First-principles data

crystal; method; result
loss of one H atom from adsorbed CH2CHCCH to the Mo(110) surface, leaving CH2CHCC* and H*; rev-vdW-DF2; "dTS(C-H), breaking bond 1.45 Å; absolute value of the transition-state imaginary frequency, frozen slab 1043 cm^-1; total net Bader charge of the adsorbed species in the TS geometry -1.68 e; zero-point energy correction to the forward activation energy -0.16 eV"
H-elimination step cyclo[C(CHCH)CH(O)CHCHCHCH]* → cyclo[C(CHC)CH(O)CHCHCHCH]* + H* on an Ru(10-11) slab; rev-vdW-DF2; "dTS(C-H), breaking bond 1.51 Å; absolute value of the transition-state imaginary frequency, frozen slab 783 cm^-1; total net Bader charge of the adsorbed species in the TS geometry -1.38 e; zero-point energy correction to the forward activation energy -0.11 eV"
the reaction CHOH* → COH* + H* on Rh(111); rev-vdW-DF2; "dTS(C-H), breaking bond 1.32 Å; absolute value of the transition-state imaginary frequency, frozen slab 117 cm^-1; total net Bader charge of the adsorbed species in the TS geometry -0.14 e; zero-point energy correction to the forward activation energy -0.09 eV"
the reaction (MeCp)* + O* → cyclo[C(CH2)CHCHCHCH]* + OH* on Ir(211); rev-vdW-DF2; "dTS(C-H), breaking bond 1.36 Å; H-O separation at the saddle point for the nascent bond 1.35 Å; absolute value of the transition-state imaginary frequency, frozen slab 1648 cm^-1; total net Bader charge of the adsorbed species in the TS geometry -0.73 e; zero-point energy correction to the forward activation energy -0.16 eV"